Simulation summary

* (0001)-oriented α-Al$_2$O$_3$ with its surface hydroxylated to 15.3 bridging OH per nm², F atom (bonded to P) of intact adsorbed PF5, surface concentration Γ = 0.73 nm⁻²: r2SCAN+rVV10 (remark: at best metastable, as a reacted form is lower; a bond of the surface opens) F-P bond distance 1.58 angstrom, height above the topmost non-hydrogen atom of the adsorbate-free surface 3.9 angstrom